We ran HSE06 on Be3CdTe4 [P-43m, No. 215] and found that its lowest zone-center optical phonon frequency (negative if imaginary) is 67.13 cm^-1.
We ran r²SCAN on MnMoF6 [R-3] (remark: doubtful: the run may have ended in a false, metastable or unconverged electronic or spin state) and found that its lowest zone-center optical phonon frequency (negative if imaginary) is -826.3 cm^-1.
When SrCr2C2 [I4/mmm, No. 139] is calculated with MACE-MPA-0 (machine-learned potential), the lowest zone-center optical phonon frequency (negative if imaginary) is 47.09 cm^-1.
When Zn4SSe3 [P-43m] is calculated with GGA-PBEsol, the lowest zone-center optical phonon frequency (negative if imaginary) is 67.02 cm^-1, the isotropic average of the lattice thermal conductivity tensor at 300 K is 16.85 W/(m K) and the average κ_L at 300 K (isotopically pure) is 17.51 W/(m K).